DFT results

ordered SnTe0.25S1.75 (P3m1), +1.5% (0001) biaxial strain | r2SCAN-L | CBM effective mass 0.48 m_e
gamma-selenium dioxide | r2SCAN+D3(BJ) | CBM effective mass 0.88 m_e
ordered Mg0.125Hg0.875O (Cm) | DFT-PBEsol | CBM effective mass 0.59 m_e
Cd4GeSiO8 (P2/m), +1.6% biaxial strain in the (010) plane | DFT-HSE06 | CBM effective mass 0.22 m_e
ScHTeSe (Cmc21) | AK13 | CBM effective mass 0.87 m_e
GePtS3Se (Pm) | vdW-DF-cx | CBM effective mass 0.72 m_e
AlPGeS (P3m1), on the lattice of AlPSiS | LDA (VWN) | CBM effective mass 0.49 m_e
CaPbTl2Se2I2 (R3m) | r2SCAN+rVV10 | CBM effective mass 0.57 m_e
skippenite (Bi2Se2Te) | rVV10 | CBM effective mass 0.11 m_e
O9Sc4Sr3 (R3) | HLE16 | CBM effective mass 1.57 m_e
AgSbF6 (silver hexafluoroantimonate) (Fm-3m) | DFT-r2SCAN | CBM effective mass 0.59 m_e
HP1-silicon disulfide, shear strain of +1.2% between the [010] and [100] directions | N12-SX | CBM effective mass 0.64 m_e